DFT results

the tetragonal NbW$_3$Mo$_2$ (101) surface in P4/mmm (12.0 Å film) was studied in GGA-PBEsol, where its work function equals 4.10 eV. the tetragonal LaRh$_2$P$_2$ (100) surface in P4/nmm (6.2 Å film) was studied in GGA-PBEsol, where its work function equals 3.86 eV. Within r2SCAN+SOC, the tetragonal Ti$_3$GaN (100) surface in P4/mbm (8.5 Å film) is found to have a work function of 2.74 eV. The (311) surface of Ni3Si in Pm-3m (5.2 Å film) was studied in r2SCAN+rVV10, where its work function equals 4.72 eV. Within HSE, a slab model of the (110) surface of LiNi$_2$Si (about 10 Å thick, with Mg for the outermost Li) is found to have a work function of 3.83 eV. Within LDA, a (101) film of V5W4Ru (about 9 Å thick ({510} on the underlying cubic axes), with Nb for the outermost V) is found to have a work function of 3.52 eV. Within r2SCAN+rVV10, a neutral Se-on-Co antisite in a sheet of CoPtSe4 (36-atom cell) is found to have a work function of 5.62 eV. A slab model of the (110) surface of CrIr$_4$ (about 8 Å thick ({210} on the underlying cubic axes), with Au for the outermost Ir) was studied in GGA-PBEsol, where its work function equals 5.05 eV. the tetragonal V$_5$W$_4$Cr (101) surface in P4/mmm (11.8 Å film) was studied in r2SCAN+rVV10, where its work function equals 4.05 eV. Within HSE, a (10-10) film of MgCu3Zn2 (about 11 Å thick, with Ni for the outermost Cu) is found to have a work function of 4.10 eV. Within GGA-PBEsol, the tetragonal YZrAs (100) surface in P4/nmm (10.2 Å film) is found to have a work function of 3.58 eV. Within vdW-DF-C09, the cubic RuCuAl$_2$ (110) surface in Fm-3m (4.2 Å film) is found to have a work function of 4.35 eV. the cubic ScRuNiZn (110) surface in F-43m (8.6 Å film) was studied in HISS, where its work function equals 3.76 eV. the cubic Nb$_2$VMo (110) surface in Fm-3m (4.5 Å film) was studied in BLYP, where its work function equals 3.57 eV. A (001) film of Zn3In (about 8 Å thick) was studied in rMS-RPBEl, where its work function equals 4.22 eV. Within HSE12s, the trigonal CoPtCu$_4$ (10-10) surface in P-3m1 (4.5 Å film) (remark: doubtful) is found to have a work function of 4.57 eV. Within r2SCAN+rVV10, the (100) surface of V10Co in C2/m (10.4 Å film) is found to have a work function of 3.72 eV. the orthorhombic LaY$_4$P$_5$ (010) surface in Immm (11.4 Å film) was studied in r2SCAN+SOC, where its work function equals 3.91 eV. the trigonal Pt$_2$NiAgAl$_6$ (11-20) surface in P3m1 (8.4 Å film) was studied in HSE, where its work function equals 4.80 eV. Within BEEF-vdW, the trigonal AuInBi (11-20) surface in P3m1 (9.4 Å film) is found to have a work function of 4.36 eV. Within GGA-PBEsol, a slab model of the (100) surface of ZrPd$_2$Al$_5$ (about 10 Å thick (on the ordered crystal's own axes)) is found to have a work function of 4.51 eV. The neutral Te vacancy in a sheet of ZrSeTe (48-atom cell) was studied in GGA-PBEsol (remark: doubtful), where its work function equals 4.89 eV. Within GGA-PBEsol, the (001) surface of IrNiSi in P4/nmm (11.9 Å film) is found to have a work function of 5.25 eV. Within r2SCAN+SOC, the tetragonal LaRh$_4$In$_6$ (100) surface in I-42m (10.3 Å film) is found to have a work function of 4.11 eV. Within N12, the (110) surface of NbVCo2 in P4/mmm (7.8 Å film) is found to have a work function of 3.97 eV. Within GGA-PBEsol, the orthorhombic VO$_2$ (100) surface in Cmcm (8.4 Å film) is found to have a work function of 5.23 eV. When VO2 (P21/c) is measured, the work function is 4.81 eV. Within GGA-PBEsol, a slab model of the (101) surface of EuAgSeF (about 11 Å thick) (remark: doubtful) is found to have a work function of 3.74 eV. Within r²SCAN, the tetragonal GeSiC (100) surface in I4$_1$md (10.0 Å film) is found to have a work function of 4.70 eV. Within HSE12, the rhombohedral Zr$_3$NbC$_2$N$_2$ (11-20) surface in R-3m (4.8 Å film) is found to have a work function of 2.97 eV. the tetragonal HfPdCu (110) surface in P4/mmm (9.5 Å film) was studied in LDA, where its work function equals 4.56 eV. Within r²SCAN, the (100) surface of MgNb2S4 in Pnnm (14.3 Å film) is found to have a work function of 4.67 eV. The (11-20) surface of Hf2ZrNbN4 in R-3m (6.3 Å film) was studied in r2SCAN+D3(BJ), where its work function equals 3.08 eV.